First-principles data

CaBeO2 [P3121] by DFT-r2SCAN => nearest-neighbour bond length d(Be–O) 1.61 Å, nearest-neighbour bond length d(Ca–O) 2.35 Å
Hf$_{2}$RhPd [C2/m] by DFT-r2SCAN => nearest-neighbour bond length d(Hf–Rh) 2.66 Å, nearest-neighbour bond length d(Hf–Pd) 2.76 Å
U$_{2}$Ir$_{2}$Sn [P4/mbm] by DFT-r2SCAN => nearest-neighbour bond length d(U–Ir) 2.78 Å, nearest-neighbour bond length d(Ir–Sn) 2.98 Å
Y(HSO$_{4}$)$_{3}$·H$_{2}$O [P$\bar{1}$] by DFT-r2SCAN => nearest-neighbour bond length d(H–O) 0.97 Å, nearest-neighbour bond length d(S–O) 1.45 Å, nearest-neighbour bond length d(Y–O) 2.30 Å
Y3Mg9Pd2 [Immm] by DFT-r2SCAN => nearest-neighbour bond length d(Mg–Pd) 2.77 Å, smallest magnesium–magnesium separation d$_{min}$ 2.87 Å, nearest-neighbour bond length d(Y–Pd) 2.94 Å, nearest-neighbour bond length d(Y–Mg) 3.28 Å
GdTbAg$_{2}$Se$_{4}$ [Cmm2] by DFT-r2SCAN => nearest-neighbour bond length d(Ag–Se) 2.72 Å, nearest-neighbour bond length d(Tb–Se) 2.86 Å, nearest-neighbour bond length d(Gd–Se) 2.88 Å
Sr$_{2}$OTe [Cmcm] by r²SCAN+rVV10 => nearest-neighbour bond length d(Sr–O) 2.39 Å, nearest-neighbour bond length d(Sr–Te) 3.38 Å
PdCu5 [C2/m] by DFT-r2SCAN => smallest copper–copper separation d$_{min}$ 2.52 Å, nearest-neighbour bond length d(Pd–Cu) 2.58 Å
Pd6AlTe [P4/mmm] by DFT-r2SCAN => nearest-neighbour bond length d(Pd–Al) 2.72 Å, smallest palladium–palladium separation d$_{min}$ 2.72 Å, nearest-neighbour bond length d(Pd–Te) 2.80 Å
KLaSe2 [R-3m] by r²SCAN+rVV10 => nearest-neighbour bond length d(La–Se) 3.02 Å, nearest-neighbour bond length d(K–Se) 3.33 Å
ZrRuRhIn [F$\bar{4}$3m] by DFT-r2SCAN => nearest-neighbour bond length d(Ru–In) 2.79 Å, nearest-neighbour bond length d(Zr–Rh) 2.79 Å, nearest-neighbour bond length d(Zr–Ru) 2.79 Å
Ga$_{5}$AlSn [P4/mmm] by DFT-r2SCAN => nearest-neighbour bond length d(Ga–Al) 2.85 Å, smallest gallium–gallium separation d$_{min}$ 2.85 Å, nearest-neighbour bond length d(Ga–Sn) 2.95 Å
Tl$_{2}$YUSe$_{4}$ [P2/m] by r²SCAN+rVV10 => nearest-neighbour bond length d(Y–Se) 2.88 Å, nearest-neighbour bond length d(U–Se) 2.93 Å, nearest-neighbour bond length d(Tl–Se) 3.28 Å
Rb$_{2}$OsO$_{3}$ [P6$_{3}$/m] by r²SCAN+rVV10 => nearest-neighbour bond length d(Os–O) 1.78 Å, nearest-neighbour bond length d(Rb–O) 2.84 Å
BaSrYNbO6 [F-43m] by DFT-r2SCAN => nearest-neighbour bond length d(Nb–O) 1.99 Å, nearest-neighbour bond length d(Y–O) 2.22 Å, nearest-neighbour bond length d(Ba–O) 2.97 Å, nearest-neighbour bond length d(Sr–O) 2.97 Å
Y$_{3}$O [R$\bar{3}$c] by DFT-r2SCAN => nearest-neighbour bond length d(Y–O) 2.46 Å
Y$_{2}$GaAs [Cmcm] by DFT-r2SCAN => smallest gallium–gallium separation d$_{min}$ 2.61 Å, nearest-neighbour bond length d(Y–As) 2.81 Å
Rb$_{2}$AlTe$_{3}$O$_{12}$ [R$\bar{3}$m] by DFT-r2SCAN => nearest-neighbour bond length d(Te–O) 1.87 Å, nearest-neighbour bond length d(Al–O) 1.88 Å, nearest-neighbour bond length d(Rb–O) 3.02 Å
Ca$_{2}$CuZn$_{2}$As$_{3}$ [P6$_{3}$/mmc] by DFT-r2SCAN => nearest-neighbour bond length d(Cu–As) 2.40 Å, nearest-neighbour bond length d(Zn–As) 2.51 Å, nearest-neighbour bond length d(Ca–As) 3.01 Å
Cs2IrCl4F2 [#12] by r²SCAN+rVV10 => nearest-neighbour bond length d(Ir–F) 1.94 Å, nearest-neighbour bond length d(Ir–Cl) 2.33 Å, nearest-neighbour bond length d(Cs–F) 2.99 Å
AlAmO$_{3}$ [I4/mcm] by DFT-r2SCAN => nearest-neighbour bond length d(Al–O) 1.89 Å, nearest-neighbour bond length d(Am–O) 2.45 Å
ScPd$_{4}$Pt [Cmmm] by DFT-r2SCAN => smallest palladium–palladium separation d$_{min}$ 2.76 Å, nearest-neighbour bond length d(Sc–Pd) 2.77 Å, nearest-neighbour bond length d(Pd–Pt) 2.79 Å
Ba4CaMg3 [Pmmm] by DFT-r2SCAN => nearest-neighbour bond length d(Ba–Mg) 3.72 Å, nearest-neighbour bond length d(Ba–Ca) 3.87 Å
MnVO$_{3}$ [Cmcm] by r²SCAN+U => nearest-neighbour bond length d(V–O) 1.66 Å, nearest-neighbour bond length d(Mn–O) 1.98 Å
FeP$_{2}$O$_{7}$ [C2/m] by r²SCAN+U => nearest-neighbour bond length d(P–O) 1.50 Å, nearest-neighbour bond length d(Fe–O) 1.91 Å
MnCoPdGa [F$\bar{4}$3m] by DFT-r2SCAN => nearest-neighbour bond length d(Co–Ga) 2.58 Å, nearest-neighbour bond length d(Mn–Co) 2.58 Å, nearest-neighbour bond length d(Mn–Pd) 2.58 Å
AgGa$_{8}$ [I4/mmm] by DFT-r2SCAN => nearest-neighbour bond length d(Ag–Ga) 2.90 Å, smallest gallium–gallium separation d$_{min}$ 2.90 Å
C$_{24}$H$_{34}$O$_{2}$S$_{2}$ [P$\bar{1}$] by r²SCAN+rVV10 => nearest-neighbour bond length d(C–H) 1.08 Å, nearest-neighbour bond length d(C–O) 1.23 Å, smallest carbon–carbon separation d$_{min}$ 1.38 Å, nearest-neighbour bond length d(C–S) 1.72 Å
HfSiP [P4/nmm] by DFT-r2SCAN => smallest silicon–silicon separation d$_{min}$ 2.49 Å, nearest-neighbour bond length d(Hf–P) 2.64 Å
LaMgPd4Zn2 [R-3m] by DFT-r2SCAN => nearest-neighbour bond length d(Mg–Pd) 2.57 Å, nearest-neighbour bond length d(Pd–Zn) 2.61 Å, nearest-neighbour bond length d(La–Pd) 3.07 Å
CsRbCuBr$_{4}$ [P2$_{1}$/m] by r²SCAN+rVV10 => nearest-neighbour bond length d(Cu–Br) 2.37 Å, nearest-neighbour bond length d(Rb–Br) 3.37 Å, nearest-neighbour bond length d(Cs–Br) 3.63 Å
Y2Ni2In [Cmmm] by DFT-r2SCAN => smallest nickel–nickel separation d$_{min}$ 2.39 Å, nearest-neighbour bond length d(Y–Ni) 2.82 Å, nearest-neighbour bond length d(Ni–In) 2.85 Å